Simulation summary

Q: What does r2SCAN+rVV10 give for a (010)-oriented Bi2Ge2Se5 surface (No. 8) (8.6 Å thick film)?
A: The conduction band minimum below the vacuum level is 4.38 eV.

Q: What does EAM (force field) give for Mo5Ta2 (No. 166)?
A: The wavenumber of the lowest-lying optical phonon at the Brillouin zone centre (negative if imaginary) is 117.2 1/cm.

Q: What does r²SCAN give for a (110)-oriented AlMoRu surface (No. 107) (10.4 Å thick film)?
A: The specific surface energy is 2.57 J/m^2.

Q: What does HSE06 give for InN6Sc2Y3 (No. 12) (remark: doubtful)?
A: The average electron effective mass is 0.34 m₀.

Task: estimate the AM05 result for a Si atom occupying a P lattice site (site 3 of 6) in Al2In5NP6 (No. 1) (substitution level 1/12) (remark: doubtful: it includes the strain energy of another functional's geometry).
Answer: ΔE_sub 2.19 eV

Q: What does HSE06 give for the (001) surface of Sc4FeBi (C2/c) (7.7 Å film)?
A: The DOS near EF (about ±0.2 eV) is 0.603 states/eV per atom.

Task: estimate the HSE06 result for ordered K0.25Na0.75NbO3 (No. 229) (remark: doubtful: the cell and its end members may not have kept one structure).
Answer: ΔH_mix relative to KNbO3 (Pm-3m) and NaNbO3 (Pm-3m) 1.124 meV per atom

Task: estimate the PBEsol result for PbCd4Te5 (I4/m).
Answer: ΔHf -0.28 eV atom⁻¹

Q: What does r2SCAN+rVV10 give for MnFe4Pt3Ni2 (C2/m)?
A: The DOS near EF (about ±0.4 eV) is 0.613 states/eV per atom, the spin polarization P close to the Fermi level is -55.87 % and the highest spin moment of any atom is 3.801 μB.

Q: What does mBEEF give for Se substituting for Br (site 1 of 2) in Na2CaGeBr6 (R3) (1 in 18)?
A: The total spin moment per cell is 1 μB and the highest spin moment of any atom is 0.248 μB.

Task: estimate the PET-OMAD-S (machine-learned potential) result for Pt2AuCu2Pd3 (C2/m).
Answer: arithmetic mean of the Voigt and Reuss shear moduli 58.59 GPa, VRH Young's modulus 160.2 GPa, max. Γ phonon freq. (computed cell) 241.0 1/cm, ΔH_mix relative to Pt2AuCu5 (I4/mmm) and Pt2AuPd5 (I4/mmm) -4.501 meV per atom, Voigt-Reuss-Hill Poisson ratio ν_VRH 0.367 and polycrystalline P-wave velocity 4.300 km/s

Task: estimate the rev-vdW-DF2 result for Nb8As3P5 (Cmm2).
Answer: DOS near EF (about ±0.4 eV) 0.302 states/eV per atom

Task: estimate the HSE12s result for AgBa2 (No. 157).
Answer: DOS near EF (about ±0.4 eV) 1.042 states/eV per atom

Task: estimate the r²SCAN result for a substitutional Al dopant in hexagonal close-packed Ni (substitution level 1/36).
Answer: DOS near EF (about ±0.4 eV) 1.366 states/eV per atom, spin polarization P close to the Fermi level -75.40 % and highest spin moment of any atom 0.733 μB

Q: What does PBEsol give for a neutral Al vacancy in Fr2AlSb2 (C2/c) (30-atom cell) (remark: doubtful: it relaxed to a cell whose proportions differ from the given one's by over 8%)?
A: The DOS near EF (about ±0.4 eV) is 0.514 states/eV per atom.

Task: estimate the SevenNet-0 (machine-learned potential) result for a neutral Zn-on-Ga antisite in Zn3Ga3Al (R-3) (28-atom cell, from the pure elements).
Answer: defect formation enthalpy ΔHf 0.00 eV